First-principles data

| crystal | space group | system | theory | EA [eV] |
|---|---|---|---|---|
| chromium triiodide | - | two-dimensional structure | r2SCAN | 4.64 |
| Ga1 In1 N2 | Pmc2$_{1}$, #26 | (0 1 0) slab, 17.5 Å thin film | PW91 | 4.44 |
| Al1 Ga1 Sb2 | R3m, #160 | (11$\bar{2}$0) slab, 6.6 Å thin film | LDA | 4.91 |
| Cd3 Se1 Te2 | P3m1, #156 | (11$\bar{2}$0) slab, 9.2 Å thin film | revPBE+D3 | 3.91 |